According to ωB97M-V//ωB97X-D3(BJ), the gas-phase dissociative electron attachment e⁻ + Sn(SMe)4 → Sn(SMe)3⁻ + SMe (remark: not checked against measurements) has a thermochemical threshold Eth(0 K) of -0.11 eV. At the PBE0-D3(BJ)//ωB97X-D3(BJ) level, the gas-phase dissociative ionization e⁻ + HfF4(NMe3) → HfF4 + NMe3⁺ + 2 e⁻ (remark: not checked against measurements) shows a thermochemical threshold Eth(0 K) of 8.70 eV. According to PBE0-D3(BJ)//ωB97X-D3(BJ), the gas-phase ion-pair formation e⁻ + ClO → O⁺ + Cl⁻ + e⁻ (remark: not checked against measurements) has a thermochemical threshold Eth(0 K) of 13.13 eV. According to CCSD(T)//ωB97X-D3(BJ), the gas-phase dissociative ionization e⁻ + CMe4 → tBu⁺ + CH3 + 2 e⁻ (parent molecule: neopentane) has a thermochemical threshold Eth(0 K) of 10.51 eV. According to r²SCAN-D4//ωB97X-D3(BJ), the gas-phase ion-pair formation e⁻ + CoMe(CO)3 → CoMe(CO)2⁻ + CO⁺ + e⁻ (remark: not checked against measurements; the double hybrid and the other functionals disagree; a ground state's spin is unsure) has a thermochemical threshold Eth(0 K) of 13.77 eV. According to B2GP-PLYP-D3(BJ)//ωB97X-D3(BJ), the gas-phase ion-pair formation e⁻ + nacnac → CH3NC(CH3)CHC(CH3)N⁺ (rearranged) + CH3⁻ + e⁻ (parent molecule: the neutral radical of the N,N'-dimethyl-2,4-pentanediiminato ligand) (remark: not checked against measurements; spin-contaminated) has a thermochemical threshold Eth(0 K) of 8.35 eV. At the ωB97M-V//ωB97X-D3(BJ) level, the gas-phase dissociative ionization e⁻ + Zr(O)H2 → Zr(O)H + H⁺ + 2 e⁻ (remark: not checked against measurements) shows a thermochemical threshold Eth(0 K) of 16.49 eV. According to CCSD(T)//ωB97X-D3(BJ), the gas-phase dissociative ionization e⁻ + BBr3(CO) → BBr3 + CO⁺ + 2 e⁻ (remark: not checked against measurements) has a thermochemical threshold Eth(0 K) of 13.99 eV. According to r²SCAN-D4//ωB97X-D3(BJ), the gas-phase dissociative ionization e⁻ + MoOCl(OMe) → MoO(OMe)⁺ + Cl + 2 e⁻ (remark: not checked against measurements) has a thermochemical threshold Eth(0 K) of 12.11 eV. According to PBE0-D3(BJ)//ωB97X-D3(BJ), the gas-phase dissociative electron attachment e⁻ + IrCl2 → IrCl⁻ + Cl (remark: not checked against measurements; a ground state's spin is unsure) has a thermochemical threshold Eth(0 K) of 2.18 eV. According to PBE0-D3(BJ)//ωB97X-D3(BJ), F⁺ fragment ion production via e⁻ + HfHF → HfH + F⁺ + 2e⁻ in the gas phase (remark: not checked against measurements) has a thermochemical threshold Eth(0 K) of 24.18 eV. According to B2GP-PLYP-D3(BJ)//ωB97X-D3(BJ), Cl⁺ fragment ion production via e⁻ + TaCl5 → TaCl4 + Cl⁺ + 2e⁻ in the gas phase (remark: not checked against measurements) has a thermochemical threshold Eth(0 K) of 16.61 eV.